DFT-r2SCAN predicts that CoNi5 [P4/mmm] has an absorption cross section per unit volume of a small sphere in water from 400 to 700 nm of 13 μm²/μm³ and an absorption cross section per unit volume of a small sphere in water from 700 to 1350 nm of 3.6 μm²/μm³. r²SCAN+U gives Rb2La2PuO6 [C2/m] a computed energy gap of 1.93 eV. DFT-r2SCAN gives Pd4CuBi [C2/m] an electronic density of states at the Fermi level N(E_F) of 0.39 per eV per atom. DFT-r2SCAN predicts that rutile tantalum dioxide has a second-order elastic constant C11 of 369 GPa, a second-order elastic constant C12 of 278 GPa, a second-order elastic constant C13 of 187 GPa, a second-order elastic constant C33 of 430 GPa, a second-order elastic constant C44 of 107 GPa and a second-order elastic constant C66 of 278 GPa.